Computed values

- oxidation of the Si-H bond of SiH(NH2)2-H by the HO2⁻ anion in aqueous solution, SiH(NH2)2-H modelling H-rich nitride or polysilazane, with 3 extra water molecules treated explicitly, 1 mol L⁻¹ etchant, oxidation via a multistep mechanism: LC-ωPBE-D3(BJ)/SMD//B3LYP-D4 (remark: this method missed its lab check; the change with temperature is unreliable; probably overstates the barrier, as another protonated group would leave first) log10 of the Eyring rate per bond in s⁻¹ (80 °C, 1 mol/L of etchant) -1.0
- aq. HO2⁻ oxidation of Si(GeH3)(OH)2-GeH3 (Si-Ge bond, cluster model for SiGe), with 2 extra water molecules treated explicitly, 1 mol L⁻¹ etchant, oxidation via a multistep mechanism: ωB97M-V/C-PCM//B3LYP-D4 (remark: this method missed its lab check; the change with temperature is unreliable; rough, as its top isn't a saddle; ωB97M-V's barriers for Ge and SiGe are far above those from measured etch rates) log10 of the Eyring rate per bond in s⁻¹ (80 °C, 1 mol/L of etchant) 6.6
- water attack on cluster-modeled Sc2O3 (ScF2(H2O)-OSc(OH)2(H2O)) with Sc-O bond rupture in aqueous solution, model with 3 extra explicit waters, bond hydrolysis in pure water: LC-ωPBE-D3(BJ)/SMD//B3LYP-D4 (remark: this method missed its lab check; the change with temperature is unreliable; the metal has fewer neighbors than in many solids, so may react far more easily than its film; the metal may hold too few waters; ωB97M-V's barriers on metals are below measured ones; forms with a further bridge, which can be much lower, were left out) log10 of the Eyring rate per bond in s⁻¹ (80 °C, in pure water) 5.8, log10 of the Eyring rate per bond in s⁻¹ (160 °C, in pure water) 6.9
- H3PO4-induced splitting of TaO(OH)2-OTaO(OH)2 (Ta2O5 model cluster) at its Ta–O bond under aqueous conditions, 6 added explicit waters, c(etchant) = 1 mol/L, via initial addition of the new group to the metal: PBE0-D3(BJ)/SMD//B3LYP-D4 (remark: this method missed its lab check; the change with temperature is unreliable; the metal has fewer neighbors than in many solids, so may react far more easily than its film; the metal may hold too few waters; ωB97M-V's barriers on metals are below measured ones; forms with a further bridge, which can be much lower, were left out) log10 of the Eyring rate per bond in s⁻¹ (80 °C, 1 mol/L of etchant) 2.8, log10 of the Eyring rate per bond in s⁻¹ (160 °C, 1 mol/L of etchant) 4.6
- aqueous cleavage of the Zn-O bond of Zn(OH)(H2O)2-OZn(OH)(H2O)2 (a cluster model of an oxide of In, Ga, Zn or Sn, such as IGZO or ITO) by two HF, 1 M pre-complexed etchant, +3 explicit H2O, new metal-ligand bond forms first: PBE0-D3(BJ)/SMD//B3LYP-D4 (remark: this method missed its lab check; the change with temperature is unreliable; the metal has fewer neighbors than in many solids, so may react far more easily than its film; the metal may hold too few waters; ωB97M-V's barriers on metals are below measured ones; forms with a further bridge, which can be much lower, were left out) log10 of the Eyring rate per bond in s⁻¹ (80 °C, 1 mol/L of preassociated etchant) 6.5
- Si-Si cleavage reaction between F⁻(aq) and the Si(SiH3)F2-SiH3 cluster model of silicon, 1 M etchant, 2 more waters treated explicitly, associative channel: r2SCAN-D4/SMD//B3LYP-D4 (remark: this method missed its lab check; the change with temperature is unreliable) log10 of the Eyring rate per bond in s⁻¹ (80 °C, 1 mol/L of etchant) 4.1
- HF2⁻ attack on an Al(OH)2(H2O)-NHAl(OH)2(H2O) cluster representing AlN with Al–N bond rupture in aqueous medium, 3 added explicit waters, c(etchant) = 1 mol/L, via initial addition of the new group to the metal: PBE0-D3(BJ)/SMD//B3LYP-D4 (remark: this method missed its lab check; the change with temperature is unreliable; the metal has fewer neighbors than in many solids, so may react far more easily than its film; the metal may hold too few waters; ωB97M-V's barriers on metals are below measured ones; forms with a further bridge, which can be much lower, were left out) log10 of the Eyring rate per bond in s⁻¹ (80 °C, 1 mol/L of etchant) 6.9
- wet-chemical oxidation of the Ge-Si bond in native-oxide-capped SiGe (Ge(OSiH3)(SiH3)2-SiH3 cluster) by aqueous H2O2, with 3 extra water molecules treated explicitly, 1 mol L⁻¹ etchant, oxidation via a multistep mechanism: LC-ωPBE-D3(BJ)/SMD//B3LYP-D4 (remark: this method missed its lab check; ωB97M-V's barriers for Ge and SiGe are far above those from measured etch rates) log10 of the Eyring rate per bond in s⁻¹ (25 °C, 1 mol/L of etchant) -8.9